wurtzite GaN (P63mc), Si on N's site, charge 0, spin 1/2, about C1 symmetry, nucleus: Ga with 4 N at 1.92 to 1.95 Å, 5.0 Å from the atom with the most spin | PBEsol on HSE06 geometries | ⁶⁹Ga quadrupolar coupling constant CQ: -7.10 MHz | net spin within the atom's Voronoi cell: 0.007 electrons
monoclinic Ga2O3, Mn on the Ga site (Mn_{Ga}), charge +1, spin 3/2, on the Ga site with 6 O at a mean 2.00 Å, about Cs symmetry, nucleus: Ga with 4 O at 1.82 to 1.89 Å, 3.31 Å from the atom with the most spin | PBEsol on HSE06 geometries | ⁶⁹Ga quadrupolar coupling constant CQ: 16.4 MHz | net spin within the atom's Voronoi cell: 0.004 electrons